Formula  System  Theory  Remark  Quadrupole coupling C_Q of ¹⁷O [MHz]  Field-gradient asymmetry η
amorphous-phase InGaZnO₄  O atom (bonded to 2 In, 1 Ga and 1 Zn; 3.33 Å from the defect) at an O vacancy holding two H (charge 0; as two H on metals; the missing O was bonded to 1 In, 1 Ga and 1 Zn; nearest metals Ga at 1.9 Å, Zn at 2.3 Å, In at 2.5 Å, Ga at 2.8 Å and Ga at 3.1 Å)  r2SCAN meta-GGA  such values missed their lab check; a learned potential made the glass; includes a lasting rearrangement of the glass  0.69  0.38